{"compound": "S5SeSn3", "space_group": "P3m1, no. 156", "system": "(0001) plane strained biaxially by +0.75%", "method": "PBE+D3(BJ)", "average volume per atom [Å^3/atom]": 23.2}
{"compound": "MoSe2TaTe2", "space_group": "P-6m2, no. 187", "method": "rev-vdW-DF2", "average volume per atom [Å^3/atom]": 23.5}
{"compound": "Mg6AuAg", "space_group": "P4/mmm", "system": "P4/mmm order with 33% unlike pairs", "method": "EAM (force field)", "average volume per atom [Å^3/atom]": 20.8}
{"compound": "Se4SnV", "space_group": "P2/m, no. 10", "method": "rVV10", "average volume per atom [Å^3/atom]": 24.2}
{"compound": "As2BeSi", "space_group": "R3m, no. 160", "method": "revTPSS", "average volume per atom [Å^3/atom]": 19.0}
{"compound": "HgMgSe2", "space_group": "R3m, no. 160", "method": "RPBE+U", "average volume per atom [Å^3/atom]": 29.9}
{"compound": "BiO6Pb2Ta", "space_group": "Fm-3m, no. 225", "method": "MACE-MPA-0 (machine-learned potential)", "average volume per atom [Å^3/atom]": 16.0}
{"compound": "C6Nb3Si2Ti", "space_group": "P3m1, no. 156", "method": "PBE", "average volume per atom [Å^3/atom]": 12.8}